{"formula": "AgYSe2", "sg": "P3m1", "xc": "PBE", "volume per atom [Å3/atom]": 28.3}
{"formula": "Ti₂TaWN₄", "sg": "P3m1, no. 156", "case": "-1.5% biaxial strain in the (0001) plane", "xc": "MACE-MPA-0 (machine-learned potential)", "volume per atom [Å3/atom]": 9.8}
{"formula": "CoZnO₂", "sg": "Cm, no. 8", "case": "-3% biaxial strain in the (001) plane", "xc": "BLYP", "volume per atom [Å3/atom]": 12.2}
{"formula": "PdTi3Ge2Si2", "sg": "Pm", "xc": "revPBE", "volume per atom [Å3/atom]": 16.7}
{"formula": "VPtS2Se2", "sg": "P-3m1", "xc": "PBE+D3(BJ)", "volume per atom [Å3/atom]": 18.7}
{"formula": "Ga₃NAs₂", "sg": "P3m1, no. 156", "case": "+1% uniaxial strain along [0001]", "xc": "MACE-MPA-0 (machine-learned potential)", "volume per atom [Å3/atom]": 19.6}
{"formula": "In₃GaN₃As", "sg": "Pm, no. 6", "case": "-1.2% uniaxial strain along [100]", "xc": "PBEsol", "volume per atom [Å3/atom]": 16.9}
{"formula": "Sr2ZrSnO6", "sg": "I4/m", "xc": "PET-OMat-S (machine-learned potential)", "volume per atom [Å3/atom]": 14.0}